Computed values

Compound & Space group & System & Theory & Electron affinity [eV] \\
\hline
Re$_3$S$_4$Br & P2$_1$/c & (011) surface plane, outermost layer Br, subsurface S, from the bulk band edges & r2SCAN & 4.74 \\
CaSi(PO$_4$)$_2$ & C2/m & (001) surface plane, outermost layer half a plane of Ca, subsurface O, from the bulk band edges & r2SCAN & -1.31 \\
HgBeS$_2$ & Pna2$_1$ & (110) surface plane, outermost layer BeS, subsurface BeS, from the bulk band edges & r2SCAN & 4.35 \\
RbBiSiS$_4$ & P2$_1$/c & (10$\bar{2}$) surface plane, outermost layer Bi, subsurface 2 S, from the bulk band edges & r2SCAN+rVV10 & 3.42 \\
Na$_4$P$_4$O$_8$N$_4$H$_4$·2H$_2$O & C2/c & (100) surface plane, outermost layer half a plane of Na$_2$H$_2$, subsurface O, from the bulk band edges & r2SCAN & 0.58 \\
In2S3 & I41/amd & (001) surface, ending in 2 S over 2 In, 2 S and In, from the bulk band edges & r2SCAN & 4.92 \\
BaMgF$_4$ & Cmcm & (100) surface plane, outermost layer BaMgF$_4$, subsurface BaMgF$_4$, from the bulk band edges & r2SCAN & -0.87 \\
BaLa$_2$PtO$_5$ & P4/mbm & (101) surface plane, outermost layer La, subsurface 2 O, from the bulk band edges & r2SCAN & 1.10 \\
Ca3Al2N4 & P21/c & (100) surface, ending in Ca over N, from the bulk band edges & HSE06 & 0.73 \\
hexagonal LaBr$_3$ & - & (10$\bar{1}$0) surface plane, outermost layer Br, subsurface Br and La, from the bulk band edges & r2SCAN+rVV10 & 3.84 \\
Ca2GeS4 & Pnma & (100) surface, ending in Ca over 2 S, from the bulk band edges & HSE06 & 3.57 \\
Nb$_2$Ru$_3$Ge$_2$ & R3m & (10$\bar{1}$1) surface plane, outermost layer half a plane of Ge, subsurface Ru, Nb, Ru, Ge and Ru, from the bulk band edges & r2SCAN & 4.14 \\